Calculated properties

atomic Al adsorbed on Ir(111) by rev-vdW-DF2 => nearest-neighbour Al_ads–Ir_surf distance 2.45 Å
Al(acac) adsorbed on Al/Ir-terminated IrAl(110), acac: acetylacetonate by rev-vdW-DF2 => nearest-neighbour Al_ads–Ir_surf distance 2.45 Å, shortest adsorbate-surface Al-Al bond length 2.91 Å, d_max(C-C) within the adsorbate 1.49 Å, d(Al–O) in the adsorbate 1.83 Å, d(C–O) in the adsorbate 1.30 Å